Calculated properties

Formula	Space group	System	Functional	Result	expt.
SnInNi<sub>3</sub>S<sub>2</sub>	R-3m	-0.75% biaxial strain in the (0001) plane	HSE06	DOS near E<sub>F</sub> (about ±0.2 eV) 0.296 states/eV per atom; elastic strain energy 0.893 meV atom⁻¹; mean in-plane stress σ<sub>∥</sub> (positive = tensile) -1.176 GPa	-
A15 PtV<sub>3</sub>	Pm-3n	-1% uniaxial strain along [111]	PBEsol	DOS near E<sub>F</sub> (about ±0.2 eV) 1.442 states/eV per atom; elastic strain energy 1.023 meV atom⁻¹; σ (uniaxial, tension positive) -2.337 GPa	-
V<sub>2</sub>ZrS	Cmcm	on the lattice of ZrTi2S	BEEF-vdW	DOS near E<sub>F</sub> (about ±0.2 eV) 0.670 states/eV per atom	-
FeCl<sub>2</sub>F<sub>6</sub>	R-3	at 4.5 GPa	r2SCAN+D3(BJ)	DOS near E<sub>F</sub> (about ±0.2 eV) 0.561 states/eV per atom; near-E<sub>F</sub> spin polarization 99.98 %; largest atomic spin magnetic moment 2.444 μ_B	-
V<sub>3</sub>B<sub>2</sub>	P4/mbm	+1.6% biaxial strain in the (001) plane	LDA	DOS near E<sub>F</sub> (about ±0.2 eV) 0.401 states/eV per atom	-
Mn2Zr2CSi2	I4/mmm	-	LDA	DOS near E<sub>F</sub> (about ±0.2 eV) 0.703 states/eV per atom; near-E<sub>F</sub> spin polarization -21.81 %; largest atomic spin magnetic moment 0.596 μ_B; magnetocrystalline anisotropy K per atom (K > 0 for an easy axis) -0.002 meV atom⁻¹; magnetocrystalline anisotropy constant K (K > 0 for an easy axis) -0.024 MJ/m³; element-resolved orbital moment for the most magnetic element 0.004 μ_B	-
LaCoH5	Immm	at 8 GPa	PBEsol	DOS near E<sub>F</sub> (about ±0.2 eV) 0.110 states/eV per atom	-
PuSb	P4/mmm	-	OFR2	DOS near E<sub>F</sub> (about ±0.2 eV) 1.823 states/eV per atom; average band velocity magnitude at E<sub>F</sub> 1.702 10⁵ m/s; near-E<sub>F</sub> spin polarization 73.04 %; largest atomic spin magnetic moment 5.376 μ_B	PuSb (NaCl type, Fm-3m): ordered moment = 0.75 μB (for Pu, ferromagnetic phase)
ZnGaSnBi3	Imm2	-	HSE06	DOS near E<sub>F</sub> (about ±0.2 eV) 0.071 states/eV per atom	-
MnNb<sub>7</sub>	I4/mmm	-	HSEsol	DOS near E<sub>F</sub> (about ±0.2 eV) 0.807 states/eV per atom	-
stannous sulfide	Cmcm	on the lattice of ZnS	LDA	DOS near E<sub>F</sub> (about ±0.2 eV) 0.401 states/eV per atom; average band velocity magnitude at E<sub>F</sub> 5.575 10⁵ m/s	-
Ir<sub>2</sub>Co<sub>3</sub>Si<sub>5</sub>	C2/m	-1.6% uniaxial strain along [100]	PBEsol	DOS near E<sub>F</sub> (about ±0.2 eV) 0.519 states/eV per atom; elastic strain energy 1.625 meV atom⁻¹; σ (uniaxial, tension positive) -2.658 GPa	-
theta-tantalum(III) nitride	-	-1.2% biaxial strain in the (10-10) plane	vdW-DF3-opt2	DOS near E<sub>F</sub> (about ±0.2 eV) 0.030 states/eV per atom; elastic strain energy 7.939 meV atom⁻¹; mean in-plane stress σ<sub>∥</sub> (positive = tensile) -10.00 GPa	-
MnNiSrGe<sub>2</sub>	I-4m2	-1% biaxial strain in the (110) plane	GAM	DOS near E<sub>F</sub> (about ±0.2 eV) 0.512 states/eV per atom; near-E<sub>F</sub> spin polarization 19.43 %; largest atomic spin magnetic moment 3.660 μ_B	-
ordered Hf<sub>0.2</sub>Zr<sub>0.8</sub>N	I4/mmm	+1.5% biaxial strain in the (110) plane	r²SCAN	DOS near E<sub>F</sub> (about ±0.2 eV) 0.323 states/eV per atom; elastic strain energy 9.693 meV atom⁻¹; mean in-plane stress σ<sub>∥</sub> (positive = tensile) 8.636 GPa	-
Ga<sub>2</sub>Co<sub>2</sub>Se<sub>5</sub>	P-3m1	on the lattice of Mn2Ga2Se5	rVV10	DOS near E<sub>F</sub> (about ±0.2 eV) 0.323 states/eV per atom; largest atomic spin magnetic moment 1.075 μ_B; magnetocrystalline anisotropy constant K (K > 0 for an easy axis) -0.037 MJ/m³; element-resolved orbital moment for the most magnetic element 0.075 μ_B	-